Calculated properties

r2SCAN + T-matrix and Boltzmann transport gives a N-on-C substitution (NC) in beta-silicon carbide (N_defect = 1e20 cm^-3, charge state +1, free-carrier scattering omitted) (remark: this method missed its lab check on dopants that give free carriers; the defect's scattering is probably a little low; the change in the bonds probably reaches beyond the atoms calculated) a mean phonon relaxation rate due to defect scattering at 2 THz of 0.0016 ns⁻¹, a mean phonon relaxation rate due to defect scattering at 3 THz of 0.0092 ns⁻¹, a mean phonon relaxation rate due to defect scattering at 4 THz of 0.034 ns⁻¹, a mean phonon relaxation rate due to defect scattering at 6 THz of 0.28 ns⁻¹, a mean phonon relaxation rate due to defect scattering at 8 THz of 1.6 ns⁻¹ and a mean phonon relaxation rate due to defect scattering at 12 THz of 11 ns⁻¹.